{"compound": "interstitial H in amorphous In-Si oxide (In:Si = 5:1)", "system": "155-atom sample no. 4", "method": "DD-PBE0 + transition-state theory with r²SCAN prefactors", "remark": "a learned potential made the glass; the activation energy is too high, to judge by measurements on In-Ga-Zn oxides", "log10 of the defect's diffusivity in cm²/s (charge +1, at 100 °C)": -19.3, "log10 of the defect's diffusivity in cm²/s (charge +1, at 200 °C)": -15.5, "log10 of the defect's diffusivity in cm²/s (charge +1, at 300 °C)": -13.0, "log10 of the defect's diffusivity in cm²/s (charge +1, at 400 °C)": -11.2}
{"compound": "O-vacancy defect in an a-In-Ga-O film composition of In:Ga = 3:1 (atomic)", "system": "180-atom sample no. 6", "method": "r²SCAN + transition-state theory", "remark": "a learned potential made the glass; not checked against measurements; corrected for the glass's own relaxation", "log10 of the defect's diffusivity in cm²/s (charge +2, at 100 °C)": -18.5, "log10 of the defect's diffusivity in cm²/s (charge +2, at 200 °C)": -14.6, "log10 of the defect's diffusivity in cm²/s (charge +2, at 300 °C)": -12.1, "log10 of the defect's diffusivity in cm²/s (charge +2, at 400 °C)": -10.4}
{"compound": "interstitial H in amorphous In-Hf-Zn oxide (In:Hf:Zn = 3:1:2)", "system": "145-atom sample no. 1", "method": "HISS + transition-state theory with r²SCAN prefactors", "remark": "a learned potential made the glass; the activation energy is too high, to judge by measurements on In-Ga-Zn oxides", "log10 of the defect's diffusivity in cm²/s (at 100 °C, Fermi level at the conduction band minimum, with trapping at charge -1)": -25.8, "log10 of the defect's diffusivity in cm²/s (at 200 °C, Fermi level at the conduction band minimum, with trapping at charge -1)": -20.6, "log10 of the defect's diffusivity in cm²/s (at 300 °C, Fermi level at the conduction band minimum, with trapping at charge -1)": -17.2, "log10 of the defect's diffusivity in cm²/s (at 400 °C, Fermi level at the conduction band minimum, with trapping at charge -1)": -14.7}
{"compound": "interstitial hydrogen in amorphous indium silicon zinc oxide (In:Si:Zn = 3:1:2)", "system": "145-atom sample no. 4", "method": "HSE06 (relaxed in HSE06) + transition-state theory with r²SCAN prefactors", "remark": "a learned potential made the glass; the activation energy is too high, to judge by measurements on In-Ga-Zn oxides", "log10 of the defect's diffusivity in cm²/s (charge +1, at 100 °C)": -16.7, "log10 of the defect's diffusivity in cm²/s (charge +1, at 200 °C)": -13.4, "log10 of the defect's diffusivity in cm²/s (charge +1, at 300 °C)": -11.3, "log10 of the defect's diffusivity in cm²/s (charge +1, at 400 °C)": -9.9}
{"compound": "interstitial H in amorphous In-Sn-Zn oxide (In:Sn:Zn = 4:1:1)", "system": "150-atom sample no. 6", "method": "r²SCAN + transition-state theory", "remark": "a learned potential made the glass; the activation energy is too high, to judge by measurements on In-Ga-Zn oxides", "log10 of the defect's diffusivity in cm²/s (charge +1, at 100 °C)": -19.9, "log10 of the defect's diffusivity in cm²/s (charge +1, at 200 °C)": -15.9, "log10 of the defect's diffusivity in cm²/s (charge +1, at 300 °C)": -13.3, "log10 of the defect's diffusivity in cm²/s (charge +1, at 400 °C)": -11.5}
{"compound": "interstitial H in amorphous Sn-Zn oxide (Sn:Zn = 1:2)", "system": "154-atom sample no. 2", "method": "DD-PBE0 + transition-state theory with r²SCAN prefactors", "remark": "a learned potential made the glass; the activation energy is too high, to judge by measurements on In-Ga-Zn oxides", "log10 of the defect's diffusivity in cm²/s (at 100 °C, Fermi level at the conduction band minimum, with trapping at charge -1)": -17.3, "log10 of the defect's diffusivity in cm²/s (at 200 °C, Fermi level at the conduction band minimum, with trapping at charge -1)": -13.6, "log10 of the defect's diffusivity in cm²/s (at 300 °C, Fermi level at the conduction band minimum, with trapping at charge -1)": -11.1, "log10 of the defect's diffusivity in cm²/s (at 400 °C, Fermi level at the conduction band minimum, with trapping at charge -1)": -9.5}
{"compound": "H at an interstitial site in amorphous InGaZnO₄ formed by cooling at 270 K/ps", "system": "168-atom sample no. 5", "method": "HSE06 (relaxed in HSE06) + transition-state theory with r²SCAN prefactors", "remark": "a learned potential made the glass; the activation energy is too high, to judge by measurements", "log10 of the defect's diffusivity in cm²/s (charge +1, at 100 °C)": -14.1, "log10 of the defect's diffusivity in cm²/s (charge +1, at 200 °C)": -11.6, "log10 of the defect's diffusivity in cm²/s (charge +1, at 300 °C)": -9.9, "log10 of the defect's diffusivity in cm²/s (charge +1, at 400 °C)": -8.8}
{"compound": "O-vacancy defect in an a-Ga-Zn-O film composition of Ga:Zn = 5:1 (atomic)", "system": "174-atom sample no. 4", "method": "HSE06 (relaxed in HSE06) + transition-state theory with r²SCAN prefactors", "remark": "a learned potential made the glass; not checked against measurements; corrected for the glass's own relaxation", "log10 of the defect's diffusivity in cm²/s (at 100 °C, Fermi level at the conduction band minimum, with trapping at charge 0)": -38.1}
{"compound": "interstitial H in amorphous In-Ga-Zn oxide (In:Ga:Zn = 4:1:1)", "system": "mean over samples", "method": "HSE06 + transition-state theory with r²SCAN prefactors", "remark": "a learned potential made the glass; the activation energy is too high, to judge by measurements", "log10 of the defect's diffusivity in cm²/s (at 100 °C, Fermi level at the conduction band minimum, with trapping at charge -1)": -18.8, "log10 of the defect's diffusivity in cm²/s (at 200 °C, Fermi level at the conduction band minimum, with trapping at charge -1)": -15.1, "log10 of the defect's diffusivity in cm²/s (at 300 °C, Fermi level at the conduction band minimum, with trapping at charge -1)": -12.7}